First-principles data

Crystal	Symmetry	Functional	Remark	Energy relative to the composition-weighted average of MgHfIrIn and MgHfIrGa in their F-43m forms [meV atom⁻¹]
Mg3Hf3Ir3In2Ga	No. 44	LDA	doubtful: it includes the strain energy of another functional's geometry	1.700